Calculated properties

crystal, symmetry, theory, result
Na3MnCr2Se6, C2/m, r2SCAN, magnetisation 0.46 T; spin polarisation at Fermi level 100 %
BaMg3Rh2, P6/mmm, r2SCAN, quadrupole coupling size (Mg) 10.7 MHz; highest NQR line (Mg) 3.18 MHz; field gradient Vzz (Rh) 3.28 ×10²¹ V/m²; field gradient's asymmetry (Rh) 0.00